First-principles data

1. Si on Ga's site with added H near the interface of Al2O3 on Al0.25Ga0.75N(0001), 3.4 Å into the Al0.25Ga0.75N from interface 1, the Ga face, (0001), of Al0.25Ga0.75N against Al2O3: r2SCAN meta-GGA (remark: one site in one model; the passivant doesn't stay bonded at the defect; not checked against measurements) H binding energy, E_F at the valence band top of Al0.25Ga0.75N, reference interstitial H 5.0 Å into Al0.25Ga0.75N, positive when bound -0.05 eV, binding energy (positive if bound) relative to interstitial H 5.0 Å into the Al0.25Ga0.75N, Fermi level at mid-gap of Al0.25Ga0.75N -0.05 eV